Computed values

At the r2SCAN+rVV10 level, a CaO (100) [Fm-3m]/ZnSe (110) [F-43m] junction shows an interfacial work of separation of 0.432 J m-2, a minimum distance across the interface d_min of 1.96 Å and a dipole potential step across the interface of -1.54 eV. At the r2SCAN+rVV10 level, P42/mnm RuO2(110) on P-6m2 WC(10-10), fit 2 shows an interfacial work of separation of 2.27 J m-2, a minimum distance across the interface d_min of 1.39 Å and a contact potential difference Φ(film) − Φ(substrate) of 0.0831 eV. At the r2SCAN+rVV10 level, a Mo2N (101) [I41/amd]/YOF (0001) [R-3m] junction (remark: this method failed a lab check: work of separation) shows an interfacial work of separation of 0.823 J m-2. According to r2SCAN+rVV10, a PbTiO3 (110) [Pm-3m]/In6S7 (100) [P21/m] junction has an interfacial work of separation of 0.965 J m-2, a minimum distance across the interface d_min of 2.08 Å and a dipole potential step across the interface of 0.256 eV. According to r2SCAN+rVV10, P6222 NbSi2(0001) on P63/mmc WS2(0001) (remark: this method failed a lab check: work of separation) has an interfacial work of separation of 0.675 J m-2. At the r2SCAN+rVV10 level, a TmTl (100) [Pm-3m]/As2O5 (100) [P212121] junction (remark: this method failed a lab check: work of separation) shows an interfacial work of separation of 6.49 J m-2. According to r2SCAN+rVV10, a Cu15Si4 (110) [I-43d]/CaAl4O7 (11-1) [C2/c] junction (remark: this method failed a lab check: work of separation) has an interfacial work of separation of 1.41 J m-2. At the r2SCAN+rVV10 level, P-3m1 SrZn2As2(0001) on P2/c InTaO4(010) shows an interfacial work of separation of 0.878 J m-2, a minimum distance across the interface d_min of 2.03 Å and a dipole potential step across the interface of 0.170 eV. According to r2SCAN+rVV10, a TiN (100) [Fm-3m]/GaN (100) [F-43m] junction (remark: this method failed a lab check: work of separation) has an interfacial work of separation of 3.23 J m-2. At the r2SCAN+rVV10 level, a Sc2C (0001) [P-3m1]/Cu (111) [Fm-3m] junction, fit 2 shows an interfacial work of separation of 3.33 J m-2, a minimum distance across the interface d_min of 2.59 Å and a contact potential difference Φ(film) − Φ(substrate) of -0.691 eV. According to r2SCAN+rVV10, Aea2 Si2CN4(100) on Pmc21 ScAlN2(110) [wurtzite (10-10)] has an interfacial work of separation of 2.50 J m-2, a minimum distance across the interface d_min of 1.69 Å and a dipole potential step across the interface of 1.68 eV. According to r2SCAN+rVV10, a CsN3 (100) [I4/mcm]/BiVO4 (11-1) [C2/c] junction has an interfacial work of separation of 0.583 J m-2, a minimum distance across the interface d_min of 2.61 Å and a dipole potential step across the interface of -0.512 eV. According to r2SCAN+rVV10, a Sb2Te3 (0001) [R-3m]/InP (111)A [F-43m] junction, fit 2 has an interfacial work of separation of 0.400 J m-2, a minimum distance across the interface d_min of 3.18 Å and a dipole potential step across the interface of -0.383 eV. According to r2SCAN+rVV10, a TaN (10-10) [P-6m2]/Sc2S3 (001) [Fddd] junction (remark: this method failed a lab check: work of separation) has an interfacial work of separation of 0.592 J m-2. At the r2SCAN+rVV10 level, a TiS2 (0001) [P-3m1]/MgTe (10-10) [P63mc] junction shows an interfacial work of separation of 0.376 J m-2, a minimum distance across the interface d_min of 2.52 Å and a dipole potential step across the interface of 0.267 eV. At the r2SCAN+rVV10 level, P63/mmc Mg(10-10) on C2/m Ti8Se3(001) shows an interfacial work of separation of 1.71 J m-2, a minimum distance across the interface d_min of 2.68 Å and a contact potential difference Φ(film) − Φ(substrate) of -0.0994 eV. At the r2SCAN+rVV10 level, Pbcn MgTe2O5(010) on P63/mmc MoTe2(0001) shows an interfacial work of separation of 0.349 J m-2, a minimum distance across the interface d_min of 3.12 Å and a dipole potential step across the interface of 0.184 eV. At the r2SCAN+rVV10 level, Fm-3m Al(111) on P-3m1 Ni2In3(0001) shows an interfacial work of separation of 1.60 J m-2, a minimum distance across the interface d_min of 2.56 Å and a contact potential difference Φ(film) − Φ(substrate) of -0.160 eV. According to r2SCAN+rVV10, Fd-3m TiW(100) [bcc (100)] on I41/amd YSi2(001) has an interfacial work of separation of 4.06 J m-2, a minimum distance across the interface d_min of 2.44 Å and a contact potential difference Φ(film) − Φ(substrate) of -0.592 eV. According to r2SCAN+rVV10, a BaSrTi2O6 (110) [I4mm] [perovskite (100)]/Ge (100) [Fd-3m] junction has an interfacial work of separation of 1.07 J m-2, a minimum distance across the interface d_min of 1.98 Å and a dipole potential step across the interface of -0.365 eV. According to r2SCAN+rVV10, a Te (10-10) [P3121]/B6As (10-11) [R-3m] junction has an interfacial work of separation of 1.39 J m-2, a minimum distance across the interface d_min of 2.20 Å and a dipole potential step across the interface of -0.151 eV. According to r2SCAN+rVV10, a CaO2 (001) [I4/mmm]/CdTe (100) [F-43m] junction has an interfacial work of separation of 0.383 J m-2, a minimum distance across the interface d_min of 2.44 Å and a dipole potential step across the interface of -0.518 eV. According to r2SCAN+rVV10, Ag(001) on Li2CO3(001) (zabuyelite structure) (remark: this method failed a lab check: a work of adhesion's change between two substrates) has an interfacial work of separation of 0.390 J m-2, a work of adhesion Wad (at most 2γ_metal) of 0.392 J m-2 and a contact angle θ of 134 degrees. At the r2SCAN+rVV10 level, a PbTiO3 (110) [Pm-3m]/BaTi2O5 (10-1) [C2] junction shows an interfacial work of separation of 1.99 J m-2, a minimum distance across the interface d_min of 1.91 Å and a dipole potential step across the interface of 0.554 eV. At the r2SCAN+rVV10 level, the Ru (0001)/HfC (001) interface shows an interfacial work of separation of 3.48 J m-2, a work of adhesion Wad (at most 2γ_metal) of 3.48 J m-2, a contact angle θ of 85.8 degrees and an interfacial separation of 2.10 Å. At the r2SCAN+rVV10 level, In(101) on WC-ended W2C(110) (ζ-Fe2N structure) shows an interfacial work of separation of 2.46 J m-2, a work of adhesion Wad (at most 2γ_metal) of 1.03 J m-2, a contact angle θ of 0 degrees and an interfacial separation of 1.90 Å. At the r2SCAN+rVV10 level, a BaO2 (110) [I4/mmm]/AlInN2 (110) [Pmc21] [wurtzite (10-10)] junction shows an interfacial work of separation of 1.04 J m-2, a minimum distance across the interface d_min of 1.88 Å and a dipole potential step across the interface of -2.28 eV. According to r2SCAN+rVV10, a HfRu (110) [Pm-3m]/HfS2 (0001) [P-3m1] junction (remark: this method failed a lab check: work of separation) has an interfacial work of separation of 1.82 J m-2. At the r2SCAN+rVV10 level, a FePt (100) [P4/mmm]/SnO2 (100) [P42/mnm] junction (remark: this method failed a lab check: work of separation) shows an interfacial work of separation of 2.05 J m-2. According to r2SCAN+rVV10, a VN (100) [Fm-3m]/TiN (100) [Fm-3m] junction has an interfacial work of separation of 3.63 J m-2, a minimum distance across the interface d_min of 2.05 Å and a contact potential difference Φ(film) − Φ(substrate) of 0.856 eV. At the r2SCAN+rVV10 level, a RbDyO2 (0001) [R-3m]/InGaSb2 (112) [P-4m2] [zincblende (110)] junction shows an interfacial work of separation of 0.289 J m-2, a minimum distance across the interface d_min of 3.70 Å and a dipole potential step across the interface of -2.37 eV. According to r2SCAN+rVV10, a MgGeAs2 (110) [I-42d]/AgAlSe2 (110) [I-42d] junction has an interfacial work of separation of 1.30 J m-2, a minimum distance across the interface d_min of 2.41 Å and a dipole potential step across the interface of -0.229 eV.